Computed values

ωB97X-D3(BJ) gives gaseous Ru(vtms)(CO)4⁻ (doublet, anion of: tetracarbonyl(vinyltrimethylsilane)ruthenium) a minimum center–ligand bond length r(Ru–C) of 1.898 Å, a center-to-ligand d_max(Ru–C) of 2.196 Å, a smallest ∠(C–Ru–C) of 85 degrees, a largest carbon–ruthenium–carbon bond angle of 178 degrees, a smallest C-Ru-vtms angle of 84 degrees and a largest C-Ru-vtms angle of 126 degrees.